First-principles data

LuSnSbO6 (P312, no. 149)
functional: r2SCAN
shear modulus: 83 GPa
Young modulus: 214 GPa